First-principles data

| Crystal | Symmetry | Method | Result |
|---|---|---|---|
| RuMnTiHf | F-43m, no. 216 | DFT-r2SCAN | interband ε2 (3 eV) 20; interband ε2 (5 eV) 14 |
| ZrMnCuS4 | Imma, no. 74 | DFT-r2SCAN | shear modulus 28.9 GPa; Young's modulus 77.6 GPa; Poisson ratio 0.34; density 4.17 g/cm³; hydrostatic bulk modulus 81.6 GPa; universal anisotropy index 1.1 |
| Sn2GaMgSr | I-4m2, no. 119 | DFT-r2SCAN | absorption of a small sphere in water (400 to 700 nm) 11 μm²/μm³; absorption of a small sphere in water (700 to 1350 nm) 5.3 μm²/μm³ |
| L21 InCrCo2 | - | DFT-r2SCAN | colour CIELAB (L*) 76; colour CIELAB (a*) 1; colour CIELAB (b*) 1; colour CIELAB (C*) 1 |
| BiLa3Na4S8 | R-3m, no. 166 | r2SCAN shifted to the HSE06 gap with spin–orbit coupling | refractive index at long wavelengths 2.41; electronic permittivity 5.79; refractive index at 589 nm 2.60; birefringence at long wavelengths 0.157; birefringence at 589 nm 0.210; Abbe number 8.0 |
| Mo7Ta | Pmmm, no. 47 | DFT-r2SCAN | resistivity times mean free path along worst axis 8.03 ×10⁻¹⁶ Ω m² |
| AuRb2F6 | C2/m, no. 12 | DFT-r2SCAN | sizes of spin moments (with spin-orbit coupling, Au) 0.39 μB |
| VMoNi4 | C2/m | DFT-r2SCAN | mean Bader charge (V) 1.05 e; mean Bader charge (Mo) 0.52 e; mean Bader charge (Ni) -0.39 e |